ZrSnSi4C2Ge4 (Pmm2) (superlattice, 2/2 stacking) was studied in GGA-PBEsol, where its mean atomic volume equals 18.7 Å³/atom.